Relaxed structures from a DFT study of Fe on B's site at the B core of the 90° Shockley partial in BAs (F-43m)

They can include metastable forms and reference structures, such as a clean host or a free molecule. Learned potentials proposed many of the starting structures, and made any amorphous part.

The defect in the dipole's cell (As288B287Fe, charge +1, net moment 2 μB), relaxed in r2SCAN:
576
Lattice="16.5858 -16.6472 0.0114 18.557 16.6472 -0.0169 0 0 13.5337" pbc="T T T"
As 17.332 -14.203 0.01
B 19.245 -13.495 0.012
As 13.287 -11.44 0.011
As 19.156 -11.424 0.009
B 15.239 -10.736 0.013
B 21.075 -10.71 0.006
As 9.281 -8.678 0.012
As 15.204 -8.654 0.011
As 21.044 -8.654 0.007
B 17.162 -7.966 0.011
As 17.179 -5.889 0.013
As 22.988 -5.918 0.007
B 24.933 -5.261 0.024
B 7.262 -5.174 0.004
B 13.262 -5.171 0.008
B 19.143 -5.203 0.011
As 24.964 -3.21 0.032
As 13.339 -3.083 0.011
As 19.224 -3.129 0.012
B 21.196 -2.45 0.004
B 3.22 -2.43 0.008
B 15.354 -2.412 0.012
As 3.012 -0.338 0.03
As 15.566 -0.338 0.026
B 0.996 0.358 0.006
B 17.555 0.353 0.007
As 17.794 2.424 0.015
As 29.998 2.377 0.011
As 6.507 2.508 0.011
B 25.823 3.014 0.034
B 19.784 3.118 0.009
B 31.938 3.13 0.003
B 14.017 3.183 0.029
As 25.848 5.133 0.014
As 14.085 5.234 0.023
As 19.89 5.193 0.009
B 27.839 5.846 0.001
B 16.027 5.907 0.013
B 21.873 5.875 0.009
B 10.259 5.96 0.006
As 10.256 7.989 0.005
As 16.056 7.967 0.01
As 21.906 7.961 0.004
B 12.195 8.644 0.023
B 17.996 8.662 0.003
B 23.876 8.653 0.006
As 12.184 10.681 0.036
As 17.977 10.732 -0.001
As 23.86 10.751 -0.003
B 14.105 11.376 -0.003
B 19.915 11.433 -0.005
As 19.839 13.51 -0.01
B 15.941 14.18 -0.013
B 26.905 -2.583 0.109
B 6.79 0.424 0.054
As 12.086 2.563 0.064
As 27.211 -0.588 0.41
B 11.616 0.585 0.351
B 9.997 0.596 1.139
As 29.488 -0.555 1.539
As 10.323 -3.02 1.613
As 9.341 2.567 1.587
As 14.409 -14.212 1.701
B 16.336 -13.499 1.703
As 16.238 -11.427 1.701
As 22.041 -11.389 1.695
B 12.256 -10.781 1.702
B 18.174 -10.73 1.701
As 12.237 -8.669 1.696
As 18.138 -8.659 1.701
As 23.931 -8.636 1.692
B 8.291 -7.966 1.706
B 14.212 -7.967 1.704
B 20.081 -7.965 1.7
B 25.876 -7.997 1.706
As 25.874 -5.97 1.711
As 14.23 -5.872 1.706
As 20.096 -5.899 1.702
As 8.293 -5.841 1.693
B 16.213 -5.193 1.706
B 22.045 -5.22 1.701
B 10.286 -5.134 1.656
As 22.111 -3.153 1.701
As 4.242 -3.104 1.706
As 16.294 -3.113 1.711
B 29.7 -2.58 1.694
B 24.063 -2.492 1.717
B 6.197 -2.362 1.715
B 12.398 -2.354 1.694
B 18.285 -2.427 1.703
As 18.481 -0.354 1.694
As 24.236 -0.409 1.684
B 20.483 0.341 1.67
B 33.233 0.349 1.67
B 3.962 0.382 1.743
B 14.71 0.367 1.739
As 14.913 2.443 1.719
As 20.745 2.41 1.693
As 3.642 2.459 1.696
B 28.871 2.983 1.7
B 16.872 3.128 1.711
B 22.781 3.074 1.693
B 5.518 3.203 1.686
B 11.194 3.324 1.716
As 28.828 5.121 1.691
As 16.97 5.2 1.705
As 22.859 5.166 1.696
As 11.214 5.324 1.713
B 24.86 5.832 1.714
B 13.151 5.944 1.711
B 18.931 5.892 1.7
B 7.36 5.986 1.667
As 13.164 7.979 1.713
As 18.967 7.968 1.696
As 24.878 7.953 1.699
B 15.094 8.661 1.702
B 20.925 8.663 1.694
As 15.074 10.714 1.698
As 20.91 10.746 1.689
B 16.995 11.421 1.69
B 22.864 11.456 1.688
As 16.919 13.488 1.68
B 18.83 14.201 1.679
As 18.623 16.292 1.676
B 27.804 -5.317 1.758
As 27.798 -3.291 1.8
As 6.024 -0.261 1.836
As 12.75 -0.283 1.794
As 26.738 2.313 1.774
B 26.193 0.283 1.938
As 9.887 -0.233 3.101
B 9.415 -2.296 3.3
As 32.275 -0.383 3.33
B 23.302 0.304 3.347
B 30.233 0.311 3.309
B 8.349 3.296 3.28
As 8.332 5.314 3.333
As 17.331 -14.202 3.393
B 19.24 -13.487 3.395
As 13.282 -11.447 3.391
As 19.15 -11.422 3.393
B 15.236 -10.741 3.392
B 21.069 -10.716 3.391
As 9.281 -8.684 3.395
As 15.203 -8.659 3.393
As 21.037 -8.661 3.392
B 11.252 -7.957 3.386
B 17.162 -7.968 3.393
B 22.967 -7.975 3.388
As 17.18 -5.892 3.395
As 22.971 -5.939 3.394
As 11.262 -5.84 3.373
B 24.913 -5.315 3.397
B 13.256 -5.162 3.401
B 19.142 -5.204 3.394
B 7.309 -5.11 3.39
As 24.927 -3.298 3.401
As 30.64 -3.208 3.405
As 13.318 -3.067 3.416
As 19.222 -3.132 3.394
As 7.299 -2.97 3.381
B 3.192 -2.433 3.385
B 15.347 -2.408 3.411
B 21.186 -2.448 3.39
As 21.349 -0.372 3.375
As 2.963 -0.34 3.387
As 15.569 -0.335 3.45
B 0.988 0.359 3.372
B 17.574 0.353 3.416
As 17.806 2.425 3.4
As 23.714 2.362 3.415
As 29.966 2.385 3.371
As 12.044 2.489 3.397
As 6.471 2.566 3.388
B 13.989 3.148 3.406
B 19.795 3.116 3.39
B 31.926 3.119 3.37
As 25.843 5.126 3.432
As 14.071 5.213 3.4
As 19.897 5.194 3.389
B 27.839 5.837 3.392
B 16.018 5.893 3.395
B 21.881 5.877 3.387
B 10.253 5.98 3.392
As 10.253 8.002 3.398
As 16.05 7.957 3.391
As 21.915 7.97 3.383
B 12.197 8.643 3.408
B 17.991 8.655 3.388
B 23.89 8.672 3.385
As 12.189 10.673 3.425
As 17.971 10.726 3.381
As 23.886 10.784 3.376
B 14.102 11.385 3.396
B 19.907 11.427 3.378
As 19.824 13.501 3.369
B 15.937 14.182 3.369
B 26.824 -2.593 3.508
B 11.826 0.402 3.476
B 25.813 3.007 3.476
B 6.929 0.571 3.657
As 26.512 -0.591 3.812
B 8.564 0.561 4.404
As 24.224 -0.565 4.932
As 9.191 2.525 4.946
As 10.296 -3.01 5.047
B 33.21 0.347 5.032
B 7.369 5.96 5.045
As 18.611 16.29 5.036
As 14.39 -14.216 5.081
B 16.323 -13.504 5.083
As 16.23 -11.43 5.086
As 22.036 -11.385 5.089
B 12.282 -10.75 5.085
B 18.167 -10.733 5.085
As 12.253 -8.655 5.078
As 18.132 -8.663 5.087
As 23.936 -8.649 5.076
B 8.288 -7.97 5.085
B 14.222 -7.96 5.086
B 20.073 -7.971 5.084
B 25.873 -7.983 5.097
As 25.873 -5.954 5.103
As 14.239 -5.873 5.087
As 20.085 -5.911 5.087
As 8.29 -5.848 5.078
B 27.808 -5.304 5.127
B 16.22 -5.193 5.089
B 22.03 -5.243 5.085
B 10.276 -5.129 5.067
As 22.08 -3.194 5.084
As 4.215 -3.125 5.068
As 16.306 -3.117 5.094
B 24.021 -2.579 5.078
B 29.66 -2.505 5.085
B 6.15 -2.371 5.061
B 18.293 -2.427 5.089
B 12.346 -2.347 5.128
As 18.495 -0.352 5.101
As 29.479 -0.411 5.051
As 5.786 -0.285 5.118
B 20.474 0.346 5.078
B 3.832 0.374 5.089
As 14.897 2.442 5.103
As 20.733 2.416 5.088
As 3.632 2.463 5.074
B 16.867 3.123 5.09
B 22.75 3.096 5.086
B 28.954 3.086 5.092
B 5.516 3.218 5.079
B 11.132 3.184 5.074
As 11.179 5.242 5.075
As 16.967 5.197 5.087
As 22.848 5.179 5.084
As 28.879 5.174 5.079
B 13.124 5.904 5.09
B 18.93 5.887 5.082
B 24.846 5.855 5.098
As 13.148 7.953 5.094
As 18.964 7.962 5.078
As 24.871 7.962 5.081
B 15.086 8.639 5.082
B 20.922 8.653 5.075
As 15.072 10.693 5.078
As 20.902 10.735 5.068
B 16.99 11.415 5.072
B 22.852 11.44 5.065
As 16.918 13.487 5.063
B 18.828 14.199 5.059
As 27.797 -3.273 5.161
B 14.6 0.372 5.155
As 26.987 2.347 5.163
As 12.536 -0.26 5.255
B 27.529 0.307 5.325
As 8.651 -0.272 6.378
As 7.179 -3.091 6.746
B 9.123 -2.333 6.657
As 21.429 -0.38 6.735
As 32.354 -0.376 6.74
B 23.482 0.304 6.704
B 30.412 0.306 6.712
As 23.753 2.371 6.747
B 8.345 3.255 6.675
As 8.324 5.281 6.729
As 17.322 -14.204 6.776
B 19.234 -13.491 6.774
As 13.287 -11.441 6.78
As 19.15 -11.421 6.776
B 15.239 -10.737 6.781
B 21.067 -10.701 6.773
As 9.282 -8.681 6.779
As 15.203 -8.655 6.78
As 21.04 -8.649 6.777
B 11.255 -7.965 6.767
B 17.162 -7.965 6.78
B 22.98 -7.971 6.772
As 11.271 -5.856 6.752
As 17.18 -5.889 6.783
As 22.989 -5.921 6.78
B 24.933 -5.261 6.793
B 7.251 -5.18 6.765
B 13.263 -5.174 6.779
B 19.143 -5.203 6.78
As 24.964 -3.21 6.801
As 30.641 -3.225 6.761
As 13.34 -3.086 6.787
As 19.224 -3.129 6.782
B 3.196 -2.436 6.768
B 15.355 -2.413 6.786
B 21.196 -2.45 6.773
As 2.936 -0.347 6.777
As 15.573 -0.339 6.807
B 0.956 0.353 6.768
B 6.715 0.4 6.785
B 17.559 0.352 6.783
As 17.795 2.423 6.785
As 29.997 2.377 6.779
As 6.486 2.491 6.753
As 12.075 2.557 6.797
B 25.824 3.013 6.801
B 19.784 3.117 6.778
B 31.938 3.129 6.771
B 14.008 3.182 6.785
As 25.848 5.132 6.78
As 14.08 5.23 6.784
As 19.889 5.192 6.776
B 27.84 5.844 6.768
B 10.25 5.949 6.762
B 16.022 5.904 6.778
B 21.872 5.872 6.775
As 10.252 7.978 6.768
As 16.052 7.963 6.776
As 21.903 7.957 6.77
B 12.191 8.638 6.787
B 23.872 8.649 6.772
B 17.992 8.658 6.77
As 12.182 10.677 6.802
As 17.971 10.728 6.765
As 23.853 10.743 6.76
B 14.103 11.374 6.763
B 19.907 11.426 6.76
As 19.824 13.501 6.754
B 15.94 14.179 6.754
B 26.906 -2.583 6.877
B 11.625 0.569 7.032
As 27.212 -0.588 7.178
B 9.97 0.554 7.671
As 29.489 -0.556 8.308
As 9.343 2.526 8.294
B 10.274 -5.129 8.415
As 10.29 -3.007 8.356
B 20.484 0.341 8.44
B 33.228 0.347 8.444
B 5.511 3.202 8.425
B 7.37 5.944 8.428
As 16.917 13.485 8.448
B 18.827 14.198 8.448
As 14.407 -14.214 8.471
B 16.334 -13.501 8.471
As 16.237 -11.428 8.47
As 22.037 -11.396 8.454
B 12.256 -10.782 8.471
B 18.173 -10.731 8.469
As 12.236 -8.67 8.465
As 18.138 -8.659 8.47
As 23.938 -8.663 8.461
B 8.289 -7.969 8.47
B 14.211 -7.967 8.473
B 20.08 -7.964 8.47
B 25.876 -8.008 8.471
As 25.873 -5.978 8.478
As 14.229 -5.873 8.476
As 20.096 -5.9 8.471
As 8.286 -5.846 8.453
B 27.803 -5.322 8.525
B 16.212 -5.193 8.476
B 22.046 -5.221 8.47
As 22.112 -3.154 8.469
As 4.218 -3.128 8.464
As 16.293 -3.113 8.482
B 29.701 -2.582 8.462
B 24.064 -2.493 8.485
B 6.164 -2.398 8.458
B 18.284 -2.427 8.473
B 12.374 -2.347 8.458
As 18.481 -0.354 8.467
As 24.237 -0.409 8.452
As 5.877 -0.32 8.474
As 12.699 -0.273 8.547
B 3.876 0.365 8.462
B 14.679 0.37 8.509
As 26.738 2.313 8.542
As 14.898 2.444 8.482
As 20.744 2.41 8.462
As 3.631 2.453 8.451
B 28.872 2.983 8.468
B 16.862 3.126 8.477
B 22.78 3.074 8.461
B 11.184 3.307 8.459
As 28.828 5.12 8.459
As 16.965 5.197 8.47
As 22.858 5.165 8.463
As 11.207 5.309 8.467
B 24.859 5.831 8.481
B 13.144 5.937 8.473
B 18.926 5.889 8.467
As 13.159 7.972 8.477
As 18.962 7.963 8.463
As 24.875 7.95 8.464
B 15.09 8.656 8.468
B 20.919 8.655 8.46
As 15.072 10.711 8.465
As 20.9 10.736 8.454
B 16.992 11.417 8.457
B 22.851 11.439 8.451
As 18.613 16.289 8.45
As 27.798 -3.294 8.567
B 26.193 0.283 8.706
As 9.765 -0.222 9.652
As 11.254 -5.831 10.135
B 7.298 -5.123 10.148
As 7.279 -2.991 10.129
B 9.36 -2.302 10.054
As 21.35 -0.371 10.142
As 32.276 -0.384 10.103
B 23.303 0.304 10.114
B 30.234 0.311 10.079
B 0.992 0.356 10.148
B 6.675 0.498 10.129
As 29.966 2.385 10.14
As 6.459 2.528 10.117
B 31.926 3.118 10.139
B 8.383 3.19 10.05
As 8.34 5.258 10.107
As 21.911 7.967 10.15
As 17.97 10.725 10.149
As 23.879 10.775 10.14
B 19.906 11.424 10.145
As 19.825 13.498 10.139
B 15.937 14.18 10.139
As 17.333 -14.204 10.162
B 19.244 -13.493 10.159
As 13.282 -11.448 10.16
As 19.153 -11.426 10.159
B 15.237 -10.742 10.16
B 21.074 -10.725 10.156
As 9.279 -8.683 10.161
As 15.203 -8.66 10.161
As 21.04 -8.668 10.159
B 11.248 -7.952 10.152
B 17.162 -7.969 10.161
B 22.972 -7.986 10.151
As 17.18 -5.893 10.163
As 22.974 -5.946 10.158
B 24.914 -5.319 10.163
B 13.249 -5.155 10.167
B 19.142 -5.204 10.162
As 24.928 -3.3 10.167
As 30.639 -3.21 10.173
As 13.302 -3.058 10.18
As 19.223 -3.132 10.161
B 3.195 -2.44 10.154
B 15.336 -2.404 10.177
B 21.186 -2.447 10.157
As 2.968 -0.347 10.156
As 15.544 -0.331 10.217
B 11.721 0.426 10.217
B 17.56 0.354 10.182
As 17.798 2.425 10.166
As 23.715 2.363 10.182
As 12.02 2.496 10.155
B 25.813 3.007 10.243
B 13.975 3.147 10.171
B 19.79 3.115 10.157
As 25.843 5.127 10.198
As 14.065 5.213 10.165
As 19.893 5.193 10.156
B 27.839 5.838 10.159
B 16.014 5.892 10.161
B 21.878 5.875 10.154
B 10.254 5.955 10.157
As 10.25 7.986 10.163
As 16.048 7.956 10.158
B 12.194 8.634 10.174
B 17.989 8.654 10.154
B 23.887 8.666 10.151
As 12.187 10.667 10.191
B 14.101 11.382 10.163
B 26.825 -2.595 10.275
As 26.513 -0.592 10.578
Fe 8.33 0.527 11.261
As 24.224 -0.566 11.698
As 14.394 -14.216 11.849
As 12.251 -8.653 11.843
As 23.94 -8.656 11.838
B 20.075 -7.974 11.85
As 8.287 -5.845 11.843
B 22.031 -5.244 11.848
B 10.268 -5.119 11.83
As 22.081 -3.194 11.848
As 4.226 -3.128 11.84
As 10.282 -2.992 11.808
B 24.021 -2.579 11.843
B 6.177 -2.398 11.831
As 29.478 -0.412 11.818
B 20.472 0.346 11.842
B 33.218 0.347 11.805
B 3.876 0.384 11.846
As 3.644 2.463 11.84
As 9.25 2.599 11.824
B 5.537 3.195 11.844
As 28.879 5.175 11.846
B 7.379 5.946 11.811
B 18.928 5.887 11.848
As 18.965 7.963 11.845
As 24.871 7.963 11.849
B 15.089 8.642 11.85
B 20.923 8.654 11.843
As 15.075 10.695 11.846
As 20.905 10.737 11.836
B 16.993 11.417 11.84
B 22.858 11.438 11.833
As 16.922 13.489 11.832
B 18.835 14.2 11.83
As 18.627 16.291 11.814
B 16.327 -13.505 11.852
As 16.233 -11.432 11.853
As 22.048 -11.399 11.851
B 12.281 -10.748 11.852
B 18.171 -10.737 11.852
As 18.134 -8.665 11.853
B 8.287 -7.968 11.852
B 14.22 -7.958 11.851
B 25.875 -7.989 11.862
As 25.874 -5.957 11.868
As 14.236 -5.87 11.851
As 20.087 -5.913 11.852
B 27.808 -5.306 11.894
B 16.218 -5.192 11.854
As 27.797 -3.275 11.927
As 16.303 -3.116 11.857
B 29.66 -2.506 11.852
B 18.291 -2.426 11.853
B 12.326 -2.337 11.891
As 18.491 -0.352 11.863
As 5.874 -0.317 11.882
B 14.558 0.378 11.917
As 26.987 2.348 11.93
As 14.884 2.443 11.869
As 20.731 2.417 11.853
B 16.859 3.123 11.856
B 22.749 3.096 11.852
B 28.953 3.087 11.859
B 11.173 3.207 11.867
As 16.964 5.197 11.854
As 22.848 5.179 11.851
As 11.193 5.26 11.853
B 13.135 5.912 11.861
B 24.845 5.855 11.865
As 13.152 7.958 11.863
As 12.456 -0.247 12.018
B 27.528 0.307 12.091
As 8.754 -0.282 13.416
B 11.254 -7.961 13.532
B 22.979 -7.966 13.532
As 11.27 -5.852 13.516
As 30.642 -3.223 13.527
As 7.198 -3.081 13.533
B 9.164 -2.357 13.47
As 21.428 -0.38 13.499
As 32.354 -0.375 13.506
B 23.481 0.304 13.469
B 30.412 0.306 13.478
As 23.753 2.372 13.513
B 8.357 3.304 13.5
As 8.326 5.319 13.519
